{"compound": "rutile SnO2", "space_group": "P42/mnm", "system": "Mn on the Sn site (Mn_Sn), charge +1, spin 2, about C2v symmetry, nucleus: O with 1 Mn at 1.92 Å and 2 Sn at 2.09 to 2.11 Å, 1.92 Å from the atom with the most spin, mean of 4 alike", "method": "PBEsol on HSE06 geometries", "isotropic ¹⁷O HFCC [MHz]": -0.79, "anisotropic ¹⁷O hyperfine coupling constant b (A∥ = a + 2b) [MHz]": -4.42, "oxygen-17 quadrupole coupling constant (QCC) [MHz]": 5.53, "net unpaired spin inside the atomic Voronoi polyhedron [electrons]": 0.090}
{"compound": "excess Si atom in non-crystalline Ni50Ta50", "system": "relaxation started from the biggest holes in the network, averaged over sites", "method": "PBEsol on r²SCAN geometries", "remark": "not checked against measurements; a learned potential made the glass; other atoms move most in some hops", "solution energy at the saddle point of the lowest-barrier hop, relative to bulk Si [eV]": 0.30}
{"compound": "tetragonal TaAl3", "space_group": "I4/mmm", "system": "D0₂₂ type, tensile loading along [100] superimposed on 2 GPa hydrostatic tension held fixed, remaining stresses relaxed, stress and strain referred to the hydrostatically stretched state", "method": "r2SCAN", "length of the most stretched Ta–Al bond at 12.5% tensile strain [Å]": 3.050}
{"compound": "reaction Hf(MeCp)(CH3)* → Hf(CH3)* + (MeCp)* on Hf/N-terminated HfN(100)", "method": "RPBE//rev-vdW-DF2", "remark": "DFT didn't follow the whole path", "Ea from the adsorbed reactant [eV]": 2.10}
{"compound": "monoclinic ZrO2", "space_group": "P21/c", "system": "C–Nb defect pair (C_O–Nb_Zr), q = -2, 4-coordinate O site, point group C1", "method": "RPBE at r²SCAN's lattice", "carbon–niobium bond distance in the defect center [Å]": 2.007}
{"compound": "hydroxylated (-111) surface of monoclinic HfO2 with 2.3 terminal and 2.3 bridging OH groups per nm²", "system": "C atom (in C8H19N2OW; bonded to N and 3 C; one of 2 alike) of the adsorbed product of the step O-W(NtBu)2(NMe2)* + H2O → O-W(NtBu)2(OH)* + HNMe2 (earlier: W(NtBu)2(NMe2)2 binds at O-H and loses NMe2 as HNMe2), coverage 0.76 × 10¹⁴ cm⁻²", "method": "r²SCAN on r²SCAN+rVV10 geometries", "remark": "the product may have lower forms", "initial-state Bader charge of C (no core hole) [e]": 0.39, "q_Bader(C) with the core hole (hole charge included) [e]": -0.68, "Bader electron gain ΔN of the adsorbate in response to core ionization (overestimates the transferred charge)": 0.18, "range of initial-state C 1s core-level shifts among like atoms (max − min) [eV]": 0.31}
{"compound": "silicon-doped P6₃mc InN with 2.78% substitution on the indium sublattice (8.9×10²⁰ dopant atoms/cm³)", "system": "neutral dopants in a periodic supercell, undoped r2SCAN lattice parameters, without SOC", "method": "LAK on r²SCAN geometries", "remark": "the same calculation in HSE06 missed its lab check", "calculated Eg(doped) − Eg(undoped), taken between host-like band edges [eV]": -0.029}
{"compound": "hydroxylated α-Al2O3(0001) (15.3 bridging OH/nm²)", "system": "C atom (in a molecule with no bond to the surface; bonded to 3 H and C) of intact adsorbed SiMe3(OEt), coverage 0.73 × 10¹⁴ cm⁻²", "method": "r²SCAN ΔSCF on r²SCAN+rVV10 geometries", "remark": "its lab check passed, but had no case like this", "EB(C 1s) (adsorbate-free surface E_vac = 0, calibrated to one experimental line) [eV]": 289.70}
{"compound": "intermediate 2 of the H3O⁺-assisted Si-O bond cleavage of Si(OSiH3)2F-OSiH3, a cluster model of SiO2, by HF in water", "system": "3 further explicit waters, etchant at 1 mol/L, its parts already together, associative path; at this point: adduct", "method": "B3LYP-D4/C-PCM", "d(Si–O) for the bond to the leaving group [Å]": 1.623}
{"compound": "an extra Zn atom in amorphous Ti38B25N37", "system": "relaxed from the largest voids, mean over sites", "method": "r2SCAN", "remark": "this method missed its lab check; a learned potential made the glass; some hops end in hardly any well; single hops understate the barrier to diffusion", "lowest single-hop migration barrier [eV]": 0.90, "solution energy at the saddle point of the lowest-barrier hop, relative to bulk Zn [eV]": 2.17}
{"compound": "Ge(111) bearing one H per top Ge atom, following adsorption of 4.8 HCl per nm²", "system": "lateral cell area of 1.25 nm²", "method": "r²SCAN+rVV10", "remark": "a rebuilt layer, which a real surface needn't reach", "⟨q_Bader⟩ before modification, lifted surface Ge bonded to 1 added Cl [e]": 0.00, "Bader charge after modification (mean), lifted surface Ge bonded to 1 added Cl [e]": 0.47, "average length of the intact Ge–Ge back bonds before surface modification, for a lifted surface Ge that binds 1 added Cl [Å]": 2.438, "final (post-modification) average length of the surviving Ge–Ge back bonds of a lifted surface Ge that has gained 1 Cl from the added atoms [Å]": 2.439}
{"compound": "substitutional Hf replacing one Si atom at a depth of 4.5 Å beneath the Si-terminated hexagonal MoSi2(10-11) surface", "method": "rev-vdW-DF2", "remark": "this method missed its lab check on pure metals", "ΔE_sub (Hf from Hf(s), Si to Si(s)) [eV]": 1.33}
{"compound": "amorphous form of Ga2O3", "system": "Ga atom (bonded to 4 O; 3.58 Å from the defect) at an O vacancy holding one H (charge -1; as H on metal; the missing O was bonded to 3 Ga; nearest metals Ga at 1.7 Å, Ga at 1.7 Å, Ga at 2.0 Å, Ga at 3.3 Å and Ga at 3.3 Å)", "method": "HSE06 on r²SCAN geometries", "remark": "such values missed their lab check; a learned potential made the glass; metals trap two of the electrons; the sign means little, as η is near 1", "C_Q(⁷¹Ga) [MHz]": 10.7}
{"compound": "amorphous In-Ga-O with In:Ga = 3:1", "system": "Ga atom (neighbours O at 1.85, 1.87, 1.90, 2.00 and 2.03 Å; nearest metal Ga at 2.92 Å; 2.24 Å from the defect) at an O vacancy (charge +2; the missing O was bonded to 3 In and 1 Ga; nearest metals In at 2.2 Å, Ga at 2.2 Å, In at 2.3 Å, In at 2.5 Å and In at 3.3 Å)", "method": "r²SCAN ΔSCF", "remark": "not checked against measurements; a learned potential made the glass; the structure isn't a minimum in HSE06; without the cell's charged background, about 0.2 eV higher per unit of positive charge", "Ga 2p chemical shift in binding energy, referenced to the average of all Ga sites in the defect-free film [eV]": 0.12}
{"compound": "rhombohedral Pb2ZrTiO6", "space_group": "R3m", "system": "Pt on the Zr site (Pt_Zr)", "method": "r²SCAN with HSE06 band edges + a polaron self-interaction correction", "remark": "spin-orbit coupling matters here, and is left out; less sure for a partly filled d or f shell; may be too deep; a charge may not be stable; the host's gap is unsure", "(+1/0) CTL above the VBM [eV]": 0.71, "(+1/0) CTL below the CBM [eV]": 3.17}
{"compound": "MoO2Cl2 adsorbate on a bare diamond(100) slab, symmetric (2×1) dimer reconstruction", "system": "0.99 intact molecules per nm²", "method": "HSE06-D3//r²SCAN+rVV10", "remark": "the same calculation in r2SCAN+rVV10 missed its lab check; partly dissociated, with a bond stretched by over 18%", "energy of adsorption, negative when adsorption is favorable [eV]": -3.32}
{"compound": "amorphous Ga-Zn-O with Ga:Zn = 1:1", "system": "Ga atom (bonded to 4 O; 3.51 Å from the defect) at an O vacancy holding two H (charge +2; as one H on metal and a hydroxyl; the missing O was bonded to 2 Ga and 1 Zn; nearest metals Ga at 1.9 Å, Ga at 1.9 Å, Ga at 3.5 Å, Zn at 3.8 Å and Ga at 3.8 Å)", "method": "r2SCAN", "remark": "not checked against measurements; a learned potential made the glass; includes a lasting rearrangement of the glass; without the cell's charged background, about 0.2 eV higher per unit of positive charge; with the core hole its sign may differ", "ΔEB(Ga 1s, initial state) with respect to the pristine-film Ga average [eV]": 0.31, "initial-state contribution to the Ga 1s binding energy shift, referenced to the same atom with no defect present [eV]": -0.12}
{"compound": "tetragonal Ru2Al3", "space_group": "I4/mmm", "system": "Be diffusing by the vacancy mechanism, replacing aluminum, with an aluminum-site vacancy as its partner", "method": "optB86b-vdW on r²SCAN geometries", "remark": "the same calculation in r2SCAN missed its lab check", "extrinsic diffusion activation energy (fixed vacancy concentration) [eV]": 0.89}
{"compound": "aqueous species Sc(C6H5O7)(OH)(H2O)3⁻", "system": "distorted capped trigonal prismatic, singlet, ligand bound by 1 alcohol OH and 2 carboxyl O, protonated at coordinated alcohol O; ligand, in any protonation state: citrate", "method": "ωB97M-V/SMD//B3LYP-D4 with no outer waters", "partial charge on Sc from IAO population analysis [e]": 1.35, "net IAO charge of the citrate ligand [e]": -2.24, "IAO charge per coordinated H2O (avg.) [e]": 0.14, "IAO fragment charge of the hydroxido ligand [e]": -0.54, "partial charge on the most positive H atom from intrinsic atomic orbital analysis [e]": 0.434}
{"compound": "zircon (ZrSiO4)", "system": "Al–vacancy defect pair (Al_Si–V_O), charge +1, atom: O with 1 Al at 1.72 Å and 2 Zr at 2.04 to 2.28 Å, 1.7 Å from the defect", "method": "HSE06 ΔSCF on r²SCAN geometries", "remark": "such values missed their lab check", "O 1s core-electron binding energy shift (ΔCEBE) relative to the pristine lattice [eV]": -0.85}
{"compound": "amorphous In-Zn oxide (In:Zn = 1:5)", "system": "Zn atom (bonded to 4 O and 1 H; to 4 O without the defect; 1.81 Å from the defect) at interstitial H (charge -1; as H on metal; nearest metals In at 1.8 Å, Zn at 1.8 Å, Zn at 2.8 Å, Zn at 2.9 Å and Zn at 3.0 Å)", "method": "LAK on r²SCAN geometries", "remark": "such values missed their lab check; a learned potential made the glass; usually not the lowest form at this charge; the sign means little, as η is near 1", "⁶⁷Zn quadrupole coupling constant (C_Q) [MHz]": -22.7}
{"compound": "surface-hydroxylated anatase TiO2(001) (4.7 OH_t/nm²)", "system": "Cl atom (bonded to Si, and to Ti of the surface; accepting an H bond from O; one of 2 alike) of intact adsorbed Si(nPr)Cl3, coverage 0.78 × 10¹⁴ cm⁻²", "method": "HSE06 ΔSCF on r²SCAN+rVV10 geometries", "remark": "not checked against measurements; the real surface's full reconstruction is left out", "Cl 2p3/2 BE shift relative to Cl bonded to Si in gaseous Si(n-Pr)Cl3 [eV]": -1.64}
{"compound": "gas-phase protolysis SiCl(CH3)2(N(CH3)2) + HCl → SiCl2(CH3)(N(CH3)2) + CH4", "method": "PW6B95-D3(BJ)//ωB97X-D3(BJ)", "remark": "the same calculation in ωB97M-V missed its lab check on activation energies", "enthalpy of the singlet transition state relative to the separated reactants at 298 K [kJ/mol]": 143.2}
{"compound": "a P vacancy near the interface of HfO2 on In-terminated InP(001)", "system": "8.0 Å into the InP from interface 1, the upper cation-terminated (001) face of InP against HfO2, at a site bonded to 4 In", "method": "HSE06", "remark": "one site in one model; a metastable level; this method missed its lab check; includes rebonding", "vertical trap level above EV of InP, charge state 0 → -1 [eV]": 1.51, "relaxation energy after the vertical transition from charge 0 to -1 [eV]": 0.57, "vertical trap level above EV of InP, charge state -1 → 0 [eV]": 0.46, "relaxation energy after the vertical transition from charge -1 to 0 [eV]": 0.48, "mass-weighted displacement ΔQ between charge states 0 and -1 [amu^½ Å]": 12.6}
{"compound": "cubic Ni3Si", "space_group": "Pm-3m", "system": "Ta on the Ni site (Ta_Ni), chemical-potential range limited by precipitation of the pure elements or by vacancies forming spontaneously, without other compounds as competing phases", "method": "RPBE on r²SCAN geometries", "remark": "not checked against measurements", "defect formation energy of dissolved Ta, Ni-rich chemical potentials, bulk Ta reference [eV]": 0.88, "defect formation energy of dissolved Ta, Si-rich chemical potentials, bulk Ta reference [eV]": 0.31}
{"compound": "Ni(cyclo[CCHCHCHCH])(CH2CHCH2) adsorbed on Al-terminated Ni2Al3(10-11)", "method": "RPBE//rev-vdW-DF2", "remark": "the same calculation in rev-vdW-DF2 missed its lab check; an adsorbate's ring lies on the surface, and has nearly left its metal", "formation energy E_f with respect to solid nickel and gaseous CH4 and H2 [eV]": 8.68}
{"compound": "single adatom of W at a step of type A (square microfacet) on Ir(111)", "method": "PBEsol", "relative energy of the lower-edge step site (terrace = 0) [eV]": -1.692}
{"compound": "amorphous InGaZnO4 with 6.9 OH/nm²", "system": "band of the Si-H stretch of SiH2 bonded to N and O (the higher in wavenumber of 2 such; one mode per cell) at the reacting site before the step O-SiH2(NEt2)* + H2O → O-SiH2(OH)* + HNEt2 (earlier: SiH2(NEt2)2 binds at O-H and loses NEt2 as HNEt2), lateral cell size 1.2 nm²", "method": "PBEsol", "remark": "not checked against measurements; one small patch, and a learned potential made the glass; rough, from few k-points", "IIR per cell (in-plane, x + y) [km/mol]": 120}
{"compound": "hexagonal La2O3", "space_group": "P-3m1", "system": "Co on the La site (Co_La), charge +1, spin 5/2, about C3v symmetry, nucleus: La with 7 O at 2.36 to 2.67 Å, 3.99 Å from the atom with the most spin, mean of 6 alike", "method": "r²SCAN on HSE06 geometries", "remark": "hardly checked against measurements for such a metal; the isotropic part lacks core polarization", "isotropic hyperfine constant a_iso of ¹³⁹La [MHz]": 4.07, "lanthanum-139 axial hyperfine parameter b (with A∥ = a + 2b) [MHz]": 0.96}
{"compound": "amorphous indium gallium zinc oxide with an atomic ratio of In:Ga:Zn = 5:1:6", "system": "O atom (of a hydroxyl; neighbours Zn at 2.04 Å (which has 4 O), Zn at 2.22 Å (5 O), In at 2.52 Å (6 O); H at 0.970 Å; 0.97 Å from the defect) at interstitial H (charge +1; as a hydroxyl; nearest metals Zn at 2.4 Å, Ga at 2.6 Å, Zn at 2.6 Å, Zn at 2.7 Å and In at 2.8 Å)", "method": "HSE06 on r²SCAN geometries", "remark": "such values missed their lab check; a learned potential made the glass", "electric quadrupole coupling constant C_Q of the O-17 nucleus [MHz]": -6.29, "asymmetry parameter of the nuclear quadrupole interaction": 0.43}
{"compound": "hexagonal MoP", "space_group": "P-6m2", "system": "free-standing (11-20) nanofilm (thickness 1.13 nm), 7-atomic-layer slab, ordered Cl adsorption on the top side at a coverage of 5.6 × 10¹⁴ atoms/cm², conduction along [0001] at 300 K", "method": "RPBE on rescaled r²SCAN geometries", "remark": "not checked against measurements; functionals differ widely on its moments; the adsorbed atoms are so close that they probably repel and overlap", "ballistic conductance divided by width (Gb/W) [G₀/nm]": 7.09, "ballistic electrical conductance divided by cross-section area [×10¹⁵ S/m²]": 0.482, "specific ballistic conductance (G/A) divided by its bulk value": 0.655, "ratio of electrical conductivity to that of the bulk for a common constant relaxation time": 0.329, "G↑/(G↑ + G↓) in the ballistic limit (↑ = majority spin) [%]": 48}
{"compound": "amorphous form of In2O3", "system": "O atom (bonded to 4 In; 3.37 Å from the defect) at interstitial H (charge -1; as a hydroxyl; nearest metals In at 2.6 Å, In at 2.7 Å, In at 2.8 Å, In at 3.5 Å and In at 3.6 Å)", "method": "r2SCAN", "remark": "such values missed their lab check; a learned potential made the glass; the structure isn't a minimum in HSE06; it may ionize in a larger cell; metals trap two of the electrons, and in HSE06 such forms are almost never as stable as charge +1; includes a lasting rearrangement of the glass", "electric quadrupole coupling constant C_Q of the O-17 nucleus [MHz]": 3.37, "asymmetry parameter of the nuclear quadrupole interaction": 0.47}